Simulation summary

CuGe2Sb2 (space group P3m1) was studied in r²SCAN+rVV10, where its cell volume per atom equals 23 A^3/atom.